Simulation summary

formula  case  functional  remark  result
N in place of O at the 180° domain wall on (100) in polar orthorhombic (Pca21) HfO2  with the tetragonal pattern kept and the polar layers in register, charge -1, defect at (0.25, 0.25, 0.25) of the non-polar parent's cell, 4-fold O site, one defect per 51 Å² of wall, wall moving with oxygen staying in its cation tetrahedron  r2SCAN+rVV10  not checked against measurements; the fixed cell favours places midway through a step; depends on the cell's width; uncorrected for its images' field, which can attract the wall  ΔE‡ of the domain-wall step through the defect, easier direction 0.349 eV; E_a for the wall step through the defect, harder direction 0.361 eV; overall activation energy for the domain wall to cross the defect, easier direction 0.411 eV; overall barrier to wall passage through the defect, higher-barrier direction 0.454 eV
tetragonal PbTiO3 with Nb replacing Ti at the 180° domain wall on (100)  biaxially clamped to SrTiO3 along a and b, defect charge state +1, located at (0.5, 0.5, 0.5) of the paraelectric parent cell, periodic wall area 65 Å² per defect, wall moved without bending  r2SCAN on r2SCAN+rVV10 geometries  not checked against measurements; uncorrected for its images' field, which can attract the wall  ΔE‡ of the domain-wall step through the defect, easier direction 0.322 eV; E_a for the wall step through the defect, harder direction 0.323 eV; overall activation energy for the domain wall to cross the defect, easier direction 0.359 eV; overall barrier to wall passage through the defect, higher-barrier direction 0.360 eV
Al-on-Hf substitutional defect at a head-to-tail 90° domain wall parallel to (011) in polar o-phase (Pca21) HfO2  (a,c,b) twin with b and c interchanged, q = -1, defect site (0, 0, 0) in the nonpolar reference cell, 1 defect per 74 Å² of DW, DW migration with each O staying inside its cation tetrahedron  HSE06 on r2SCAN+rVV10 geometries  not checked against measurements; the periodic cell distorts the wall's potential step; the wall slides freely from some places; uncorrected for its images' field, which can attract the wall  ΔE‡ of the domain-wall step through the defect, easier direction 0.002 eV; E_a for the wall step through the defect, harder direction 0.203 eV; overall activation energy for the domain wall to cross the defect, easier direction 0.325 eV; overall barrier to wall passage through the defect, higher-barrier direction 0.355 eV
Ta in place of Ga at the 180° domain wall on (21-30) in wurtzite GaN  an IDB* with a kink every 2½ cells, whose step moves those kinks, charge +2, one defect per 87 Å² of wall  r2SCAN+rVV10  not checked against measurements; uncorrected for its images' field, which can attract the wall  ΔE‡ of the domain-wall step through the defect, easier direction 0.685 eV; E_a for the wall step through the defect, harder direction 0.688 eV; overall activation energy for the domain wall to cross the defect, easier direction 1.341 eV; overall barrier to wall passage through the defect, higher-barrier direction 1.341 eV
Ta in place of Hf paired with N in place of O at the 180° domain wall on (010) in polar orthorhombic (Pca21) HfO2  with the tetragonal pattern kept and the polar layers in register, charge 0, defect at (0, 0, 0) and (0.25, -0.25, 0.25) of the non-polar parent's cell, 3-fold O site, one defect per 53 Å² of wall, wall moving with oxygen staying in its cation tetrahedron  LDA on r2SCAN+rVV10 geometries  not checked against measurements; no true barrier, as the top lies below an end in this method  ΔE‡ of the domain-wall step through the defect, easier direction -0.001 eV; E_a for the wall step through the defect, harder direction 0.207 eV
Ti substituting for Hf at the 180° domain wall on (100) in ferroelectric orthorhombic (Pca2_1) HfO2  with the tetragonal pattern reversed and the polar layers in register, charge 0, defect at (0, 0, 0) of the non-polar parent's cell, one defect per 51 Å² of wall, wall moving with oxygen crossing the cation plane  LDA on r2SCAN+rVV10 geometries  not checked against measurements  ΔE‡ of the domain-wall step through the defect, easier direction 0.063 eV; E_a for the wall step through the defect, harder direction 0.157 eV; overall activation energy for the domain wall to cross the defect, easier direction 0.240 eV; overall barrier to wall passage through the defect, higher-barrier direction 0.247 eV; activation energy for motion of an equal area of pristine domain wall 0.124 eV
P in place of N at the 180° domain wall on (10-10) in wurtzite AlN  the zigzag inversion boundary IDB*, charge 0, one defect per 93 Å² of wall, wall moving held flat  PBEsol on r2SCAN+rVV10 geometries  not checked against measurements  ΔE‡ of the domain-wall step through the defect, easier direction 3.004 eV; E_a for the wall step through the defect, harder direction 3.065 eV; overall activation energy for the domain wall to cross the defect, easier direction 3.145 eV; overall barrier to wall passage through the defect, higher-barrier direction 3.172 eV; activation energy for motion of an equal area of pristine domain wall 2.868 eV
Hf substituting for Al at the 180° domain wall on (10-10) in wurtzite AlN  zigzag IDB*, +2% biaxial strain perpendicular to c, q = +1, 93 Å² of wall per defect, moving wall constrained to stay flat  LDA on r2SCAN+rVV10 geometries  not checked against measurements; uncorrected for its images' field, which can attract the wall  ΔE‡ of the domain-wall step through the defect, easier direction 2.114 eV; E_a for the wall step through the defect, harder direction 2.156 eV; overall activation energy for the domain wall to cross the defect, easier direction 2.447 eV; overall barrier to wall passage through the defect, higher-barrier direction 2.490 eV
vacancy of oxygen at the 180-degree domain wall on (110) in polar orthorhombic (Pca21) Hf0.5Zr0.5O2  with the tetragonal pattern reversed and the polar layers in register, cations ordered in planes that alternate along c, charge 0, defect at (0.25, 0.25, 0.25) of the non-polar parent's cell, 4-fold O site, one defect per 74 Å² of wall, wall moving with oxygen crossing the cation plane  r2SCAN+rVV10  not checked against measurements; depends on the cell's width  ΔE‡ of the domain-wall step through the defect, easier direction 0.207 eV; E_a for the wall step through the defect, harder direction 0.270 eV; overall activation energy for the domain wall to cross the defect, easier direction 0.284 eV; overall barrier to wall passage through the defect, higher-barrier direction 0.314 eV; activation energy for motion of an equal area of pristine domain wall 0.245 eV
W substituting for Hf at the 180° domain wall on (010) in ferroelectric orthorhombic (Pca2_1) HfO2  DW type: tetragonal pattern conserved with no polar-layer offset, charge: +2, defect position in nonpolar parent cell: (0, 0, 0), DW area per defect: 53 Å², DW motion: O stays in its cation tetrahedron  PBEsol on r2SCAN+rVV10 geometries  not checked against measurements; uncorrected for its images' field, which can attract the wall  ΔE‡ of the domain-wall step through the defect, easier direction 0.440 eV; E_a for the wall step through the defect, harder direction 0.663 eV; overall activation energy for the domain wall to cross the defect, easier direction 0.811 eV; overall barrier to wall passage through the defect, higher-barrier direction 0.812 eV
a vacancy of O at the 180° domain wall on (21-30) in wurtzite ZnO  an IDB* with a kink every 2½ cells, whose step moves those kinks, charge 0, one defect per 89 Å² of wall  r2SCAN on r2SCAN+rVV10 geometries  not checked against measurements  ΔE‡ of the domain-wall step through the defect, easier direction 0.328 eV; E_a for the wall step through the defect, harder direction 0.328 eV; overall activation energy for the domain wall to cross the defect, easier direction 0.590 eV; overall barrier to wall passage through the defect, higher-barrier direction 0.591 eV; activation energy for motion of an equal area of pristine domain wall 0.486 eV
Mg substituting for Al at the 180° domain wall on (10-10) in wurtzite AlN  IDB* (zigzag) domain wall, total defect charge q = -1, one per 185 Å² of wall area, no bowing or kinks during wall motion  HSE06 on r2SCAN+rVV10 geometries  not checked against measurements; uncorrected for its images' field, which can attract the wall  ΔE‡ of the domain-wall step through the defect, easier direction 5.597 eV; E_a for the wall step through the defect, harder direction 5.799 eV; overall activation energy for the domain wall to cross the defect, easier direction 6.030 eV; overall barrier to wall passage through the defect, higher-barrier direction 6.030 eV
Hf substituting for Ga at the 180° domain wall on (10-10) in wurtzite GaN  IDB* (zigzag) domain wall, total defect charge q = +1, one per 99 Å² of wall area, no bowing or kinks during wall motion  r2SCAN+rVV10  not checked against measurements; uncorrected for its images' field, which can attract the wall  ΔE‡ of the domain-wall step through the defect, easier direction 3.021 eV; E_a for the wall step through the defect, harder direction 3.053 eV; overall activation energy for the domain wall to cross the defect, easier direction 3.521 eV; overall barrier to wall passage through the defect, higher-barrier direction 3.563 eV
Sr in place of Al at the 180° domain wall on (11-20) in wurtzite AlN  the armchair inversion boundary, charge -1, one defect per 107 Å² of wall, wall moving held flat  HSE06 on r2SCAN+rVV10 geometries  not checked against measurements; uncorrected for its images' field, which can attract the wall  ΔE‡ of the domain-wall step through the defect, easier direction 1.923 eV; E_a for the wall step through the defect, harder direction 1.923 eV; overall activation energy for the domain wall to cross the defect, easier direction 2.339 eV; overall barrier to wall passage through the defect, higher-barrier direction 2.339 eV
Si_Al–C_N pair at the 180° (10-10) domain wall in wurtzite AlN  IDB*-type inversion domain wall (zigzag), defect in the 0 charge state at (0.333, 0.667, 0) and (0.333, 0.667, -0.5) of the non-polar reference cell, areal defect density 1/93 Å⁻², flat-wall migration  r2SCAN on r2SCAN+rVV10 geometries  not checked against measurements  ΔE‡ of the domain-wall step through the defect, easier direction 2.353 eV; E_a for the wall step through the defect, harder direction 3.412 eV; overall activation energy for the domain wall to cross the defect, easier direction 3.305 eV; overall barrier to wall passage through the defect, higher-barrier direction 3.995 eV; activation energy for motion of an equal area of pristine domain wall 3.110 eV
H substituting for O at the 180° domain wall on (010) in ferroelectric orthorhombic (Pca2_1) HfO2  wall without tetragonal-mode reversal or polar-layer shift, moving with O kept inside its metal tetrahedron, one q = +1 defect per 53 Å² of wall, located at (0.25, 0.25, 0.25) in the non-polar parent cell, 4-fold O site  r2SCAN+rVV10  not checked against measurements; uncorrected for its images' field, which can attract the wall  ΔE‡ of the domain-wall step through the defect, easier direction 0.076 eV; E_a for the wall step through the defect, harder direction 0.447 eV; overall activation energy for the domain wall to cross the defect, easier direction 0.724 eV; overall barrier to wall passage through the defect, higher-barrier direction 0.725 eV
N substituting for O at the 180° domain wall on (010) in ferroelectric orthorhombic (Pca2_1) Hf0.5Zr0.5O2  Pbca-like wall with tetragonal mode reversed and polar layers in registry, layered cation order along c, q = -1, defect at (0.25, 0.75, 0.25) in the nonpolar parent cell, 3-fold coordinated O site, one defect per 53 Å² of wall, wall motion with O passing through the cation plane  r2SCAN on r2SCAN+rVV10 geometries  not checked against measurements; uncorrected for its images' field, which can attract the wall  ΔE‡ of the domain-wall step through the defect, easier direction 0.780 eV; E_a for the wall step through the defect, harder direction 0.835 eV; overall activation energy for the domain wall to cross the defect, easier direction 0.824 eV; overall barrier to wall passage through the defect, higher-barrier direction 0.859 eV
K-for-Li substitution at a (11-20)-plane 180° domain wall in the R3c phase of LiNbO3  Y-type domain wall, defect charge 0, position (0.25, 0.25, 0.25) referred to the paraelectric parent's rhombohedral cell, one defect per 82 Å² in the wall plane  HSE06 on r2SCAN+rVV10 geometries  not checked against measurements  ΔE‡ of the domain-wall step through the defect, easier direction 0.071 eV; E_a for the wall step through the defect, harder direction 0.148 eV; overall activation energy for the domain wall to cross the defect, easier direction 0.307 eV; overall barrier to wall passage through the defect, higher-barrier direction 0.308 eV; activation energy for motion of an equal area of pristine domain wall 0.219 eV
vacancy of oxygen at the 180-degree domain wall on (010) in polar orthorhombic (Pca21) HfO2  locally Pbca wall with tetragonal-mode reversal but no polar-layer shift, moving with O going through the metal plane, one q = +2 defect per 53 Å² of wall, located at (0.25, 0.75, 0.25) in the non-polar parent cell, 3-fold O site  LDA on r2SCAN+rVV10 geometries  not checked against measurements; uncorrected for its images' field, which can attract the wall  ΔE‡ of the domain-wall step through the defect, easier direction 0.972 eV; E_a for the wall step through the defect, harder direction 1.070 eV; overall activation energy for the domain wall to cross the defect, easier direction 1.107 eV; overall barrier to wall passage through the defect, higher-barrier direction 1.109 eV
Y in place of Hf at the head-to-tail 90° domain wall on (011) in polar orthorhombic (Pca21) Hf0.5Zr0.5O2  a twin that exchanges b and c, by the operation (a,c,b), cations ordered in planes that alternate along a, charge -1, defect at (0, 0, 0) of the non-polar parent's cell, one defect per 75 Å² of wall, wall moving with oxygen staying in its cation tetrahedron  LDA on r2SCAN+rVV10 geometries  not checked against measurements; the periodic cell distorts the wall's potential step; uncorrected for its images' field, which can attract the wall  ΔE‡ of the domain-wall step through the defect, easier direction 0.003 eV; E_a for the wall step through the defect, harder direction 0.196 eV; overall activation energy for the domain wall to cross the defect, easier direction 0.284 eV; overall barrier to wall passage through the defect, higher-barrier direction 0.357 eV
Sc_Al–O_N pair at the 180° (21-30) domain wall in wurtzite AlN  IDB* wall with one kink per 2.5 unit cells, moving by kink propagation, q = +1, defect sites (0.333, 0.667, 0) and (0.333, 0.667, -0.5) in the non-polar parent cell, wall area per defect 82 Å²  LDA on r2SCAN+rVV10 geometries  not checked against measurements; uncorrected for its images' field, which can attract the wall  ΔE‡ of the domain-wall step through the defect, easier direction 0.556 eV; E_a for the wall step through the defect, harder direction 0.722 eV; overall activation energy for the domain wall to cross the defect, easier direction 1.175 eV; overall barrier to wall passage through the defect, higher-barrier direction 1.354 eV
Mg in place of Ga at the 180° domain wall on (10-10) in wurtzite GaN  the zigzag inversion boundary IDB*, charge -1, one defect per 99 Å² of wall, wall moving held flat  LDA on r2SCAN+rVV10 geometries  not checked against measurements; uncorrected for its images' field, which can attract the wall  ΔE‡ of the domain-wall step through the defect, easier direction 3.374 eV; E_a for the wall step through the defect, harder direction 3.576 eV; overall activation energy for the domain wall to cross the defect, easier direction 3.576 eV; overall barrier to wall passage through the defect, higher-barrier direction 3.577 eV
C in place of N at the 180° domain wall on (11-20) in wurtzite AlN  the armchair inversion boundary, charge -1, one defect per 107 Å² of wall, wall moving held flat  HSE06 on r2SCAN+rVV10 geometries  not checked against measurements; uncorrected for its images' field, which can attract the wall  ΔE‡ of the domain-wall step through the defect, easier direction 1.861 eV; E_a for the wall step through the defect, harder direction 1.861 eV; overall activation energy for the domain wall to cross the defect, easier direction 2.065 eV; overall barrier to wall passage through the defect, higher-barrier direction 2.065 eV
La substituting for Hf at the 180° domain wall on (010) in ferroelectric orthorhombic (Pca2_1) HfO2  with the tetragonal pattern reversed and the polar layers in register, which is locally Pbca, charge -1, defect at (0, 0, 0) of the non-polar parent's cell, one defect per 53 Å² of wall, wall moving with oxygen staying in its cation tetrahedron  HSE06 on r2SCAN+rVV10 geometries  not checked against measurements; uncorrected for its images' field, which can attract the wall  ΔE‡ of the domain-wall step through the defect, easier direction 1.765 eV; E_a for the wall step through the defect, harder direction 1.836 eV; overall activation energy for the domain wall to cross the defect, easier direction 2.127 eV; overall barrier to wall passage through the defect, higher-barrier direction 2.197 eV
Mg substituting for Zn at the 180° domain wall on (10-10) in wurtzite ZnO  IDB* (zigzag) domain wall, total defect charge q = 0, one per 101 Å² of wall area, no bowing or kinks during wall motion  r2SCAN+rVV10  not checked against measurements  ΔE‡ of the domain-wall step through the defect, easier direction 1.515 eV; E_a for the wall step through the defect, harder direction 1.527 eV; overall activation energy for the domain wall to cross the defect, easier direction 1.518 eV; overall barrier to wall passage through the defect, higher-barrier direction 1.527 eV; activation energy for motion of an equal area of pristine domain wall 1.500 eV
Ce substituting for Hf at the 180° domain wall on (010) in ferroelectric orthorhombic (Pca2_1) Hf0.5Zr0.5O2  tetragonal distortion in antiphase across a Pbca-like boundary, polar layers not offset, cation planes alternating along the c axis, net charge 0, defect at nonpolar parent coordinates (0, 0, 0), 53 Å² of boundary per defect, boundary motion with O traversing the cation plane  PBEsol on r2SCAN+rVV10 geometries  not checked against measurements  ΔE‡ of the domain-wall step through the defect, easier direction 0.786 eV; E_a for the wall step through the defect, harder direction 0.837 eV; overall activation energy for the domain wall to cross the defect, easier direction 0.823 eV; overall barrier to wall passage through the defect, higher-barrier direction 0.837 eV; activation energy for motion of an equal area of pristine domain wall 0.729 eV
Al substituting for Ga at the 180° domain wall on (10-10) in wurtzite GaN  IDB* (zigzag) domain wall, total defect charge q = 0, one per 99 Å² of wall area, no bowing or kinks during wall motion  r2SCAN on r2SCAN+rVV10 geometries  not checked against measurements  ΔE‡ of the domain-wall step through the defect, easier direction 3.497 eV; E_a for the wall step through the defect, harder direction 3.517 eV; overall activation energy for the domain wall to cross the defect, easier direction 3.497 eV; overall barrier to wall passage through the defect, higher-barrier direction 3.517 eV; activation energy for motion of an equal area of pristine domain wall 3.418 eV
a proton bound to O at the 180° domain wall on (100) in tetragonal BaTiO3  with a and b clamped to SrTiO3, charge +1, defect at (0.5, 0.5, 0) of the non-polar parent's cell, one defect per 65 Å² of wall, wall moving held flat  PBEsol on r2SCAN+rVV10 geometries  not checked against measurements; uncorrected for its images' field, which can attract the wall  ΔE‡ of the domain-wall step through the defect, easier direction 0.169 eV; E_a for the wall step through the defect, harder direction 0.179 eV; overall activation energy for the domain wall to cross the defect, easier direction 0.337 eV; overall barrier to wall passage through the defect, higher-barrier direction 0.338 eV
Gd substituting for Al at the 180° domain wall on (11-20) in wurtzite AlN  (11-20) armchair IDB, defect in the 0 charge state, 107 Å² of wall per defect, wall constrained to stay flat while moving  PBEsol on r2SCAN+rVV10 geometries  not checked against measurements  ΔE‡ of the domain-wall step through the defect, easier direction 1.688 eV; E_a for the wall step through the defect, harder direction 1.688 eV; overall activation energy for the domain wall to cross the defect, easier direction 1.987 eV; overall barrier to wall passage through the defect, higher-barrier direction 1.987 eV; activation energy for motion of an equal area of pristine domain wall 1.873 eV
W in place of Nb at the 180° domain wall on (11-20) in R3c LiNbO3  the Y wall, charge +1, defect at (0.5, 0.5, 0.5) of the non-polar parent's rhombohedral cell, one defect per 82 Å² of wall  r2SCAN+rVV10  not checked against measurements; uncorrected for its images' field, which can attract the wall  ΔE‡ of the domain-wall step through the defect, easier direction 0.207 eV; E_a for the wall step through the defect, harder direction 0.207 eV; overall activation energy for the domain wall to cross the defect, easier direction 0.286 eV; overall barrier to wall passage through the defect, higher-barrier direction 0.286 eV
tetragonal Fe-doped PbTiO3 with the Fe_Ti–V_O pair sitting at its 180° (100) domain wall  ab plane clamped to a SrTiO3 substrate, net defect charge +1, positions (0.5, 0.5, 0.5) and (0.5, 0, 0.5) in the non-polar parent unit cell, 65 Å² of wall per defect pair, wall kept flat as it moves  PBEsol on r2SCAN+rVV10 geometries  not checked against measurements; uncorrected for its images' field, which can attract the wall  ΔE‡ of the domain-wall step through the defect, easier direction 0.231 eV; E_a for the wall step through the defect, harder direction 0.232 eV; overall activation energy for the domain wall to cross the defect, easier direction 0.576 eV; overall barrier to wall passage through the defect, higher-barrier direction 0.576 eV
Ce substituting for Zr at the 180° domain wall on (010) in ferroelectric orthorhombic (Pca2_1) ZrO2  DW type: tetragonal pattern conserved with no polar-layer offset, charge: 0, defect position in nonpolar parent cell: (0, 0, 0), DW area per defect: 54 Å², DW motion: O stays in its cation tetrahedron  r2SCAN on r2SCAN+rVV10 geometries  not checked against measurements  ΔE‡ of the domain-wall step through the defect, easier direction 0.037 eV; E_a for the wall step through the defect, harder direction 0.134 eV; overall activation energy for the domain wall to cross the defect, easier direction 0.302 eV; overall barrier to wall passage through the defect, higher-barrier direction 0.305 eV; activation energy for motion of an equal area of pristine domain wall 0.056 eV